Simulation summary

With r2SCAN, we obtain for Au substituting for Si at the Σ13 (510)[001] symmetric tilt grain boundary in diamond-cubic Si (substituting for Si 0.2 Å from the boundary plane, charge 0, one solute atom per 1.51 nm²) (remark: not checked against measurements) a segregation energy relative to a substitutional site in bulk Si (negative = favorable segregation) of -0.57 eV.